Calculated properties

1. ZrPd2Sb (10-10) [P63/mmc], 7.7 Å thick layer: DFT (r2SCAN) mean distance to the nearest neighbour 2.621 Å, distance between the film's outermost nuclei 5.988 Å, shortest distance between two atoms 2.562 Å
2. Pb4CdS3Se2 (100) [I4mm], 4.2 Å thick layer: DFT (r2SCAN) mean distance to the nearest neighbour 2.705 Å, distance between the film's outermost nuclei 5.164 Å, shortest distance between two atoms 2.611 Å
3. MgCuP (110) [F-43m], 6.1 Å thick layer: hybrid DFT (HSE06) mean distance to the nearest neighbour 2.466 Å, distance between the film's outermost nuclei 4.326 Å, shortest distance between two atoms 2.407 Å
4. Hf5S6Se4 [C2/m], 2D form, 2 layers thick: r²SCAN+D3(BJ) mean distance to the nearest neighbour 2.568 Å, height between the outermost atoms 9.289 Å, mean spacing of the layers 6.066 Å
5. ZnInF6 (11-20) [R-3], 7.9 Å thick layer: DFT (r2SCAN) mean distance to the nearest neighbour 1.909 Å, distance between the film's outermost nuclei 8.679 Å, shortest distance between two atoms 1.780 Å
6. InAl4PSb4 (100) [I-4], 4.8 Å thick layer: DFT (r2SCAN) mean distance to the nearest neighbour 2.635 Å, distance between the film's outermost nuclei 3.831 Å, shortest distance between two atoms 2.415 Å
7. Na4SnSe4 (001) [P-421c], 14.5 Å thick layer: DFT (r2SCAN) mean distance to the nearest neighbour 2.704 Å, distance between the film's outermost nuclei 13.69 Å, shortest distance between two atoms 2.519 Å
8. TlAsS2 [P-1], sheet, 2 layers: r²SCAN+rVV10 mean distance to the nearest neighbour 2.432 Å, height between the outermost atoms 9.048 Å, mean spacing of the layers 5.696 Å
9. Ca2NiCu (11-20) [R3m], 4.0 Å thick layer: DFT (r2SCAN) mean distance to the nearest neighbour 2.498 Å, distance between the film's outermost nuclei 2.508 Å, shortest distance between two atoms 2.270 Å
10. Ta2Ni3 (110) [P4/nmm], 8.9 Å thick layer: DFT (r2SCAN) mean distance to the nearest neighbour 2.484 Å, distance between the film's outermost nuclei 6.660 Å, shortest distance between two atoms 2.458 Å
11. ZrCoSi (010) [Pnma], 7.6 Å thick layer: DFT (r2SCAN) mean distance to the nearest neighbour 2.382 Å, distance between the film's outermost nuclei 6.050 Å, shortest distance between two atoms 2.228 Å
12. Ta2Ni2GeSi (010) [Pmc21], 14.1 Å thick layer: DFT (r2SCAN) mean distance to the nearest neighbour 2.410 Å, distance between the film's outermost nuclei 12.98 Å, shortest distance between two atoms 2.285 Å
13. Ca2MgAu (110) [P4/mmm], 5.1 Å thick layer: DFT (r2SCAN) mean distance to the nearest neighbour 3.000 Å, distance between the film's outermost nuclei 2.783 Å, shortest distance between two atoms 2.943 Å
14. Y2ScRh3 (110) [P4/mmm], 9.3 Å thick layer: DFT (r2SCAN) mean distance to the nearest neighbour 2.767 Å, distance between the film's outermost nuclei 7.469 Å, shortest distance between two atoms 2.663 Å
15. ZrTa2C3 (010) [C2/c], 4.8 Å thick layer: DFT (r2SCAN) mean distance to the nearest neighbour 2.163 Å, distance between the film's outermost nuclei 3.275 Å, shortest distance between two atoms 2.072 Å
16. AgCu3Ni2Sn2 (11-20) [R-3m], 6.4 Å thick layer: DFT (r2SCAN) mean distance to the nearest neighbour 2.519 Å, distance between the film's outermost nuclei 4.743 Å, shortest distance between two atoms 2.446 Å